Computed values

When HfO₂ doped with 12.5% Ta (cation-site basis) in the polar orthorhombic Pca2_1 phase, with 3.12% cation vacancies (cation-site basis) as charge compensation (zero stress, single Hf₂₇Ta₄O₆₄ SQS, homogeneous polarization switching via Pbcm, O ions crossing the cation planes) is calculated with HSE06 on r²SCAN+rVV10 geometries (remark: not checked against measurements), the polarisation switching barrier is 188.4 meV per formula unit.